When the gallium–carbon complex (Ga_Si–C_i) in Si-I (spin magnetic moments of 0 and 1 μB in charge states +1 and 0, respectively, metastable in charge state 0) is calculated with r2SCAN (remark: it has rearranged away from the named sites; this method missed its lab check), the (+/0) charge transition level above the VBM is 0.59 eV and the (+/0) charge transition level below the CBM is 0.18 eV.